Calculated properties

Compound, Space group, Functional, E_f [eV atom⁻¹]
Ca3CuAl3Sn2, P-62m, r²SCAN, -0.5